DFT results

According to DFT (PBEsol), a (100) slab of PdNiSi<sub>2</sub> (space group Pmn2<sub>1</sub>, No. 31) (8.5 Å film) has a surface energy of 1.82 J/m2.

According to DFT (PBE), a (11-20) slab of InGaPSb (space group R3m, No. 160) (8.6 Å film) has a surface energy of 0.23 J/m2.

According to DFT (PBE), a (100) slab of Nb<sub>2</sub>W<sub>2</sub>Mo (space group C2/m, No. 12) (6.6 Å film) has a surface energy of 3.49 J/m2.

According to DFT (r2SCAN), the (110) surface of RuAl2 (space group I4/mmm) (13.4 Å film) has a surface energy of 1.94 J/m2.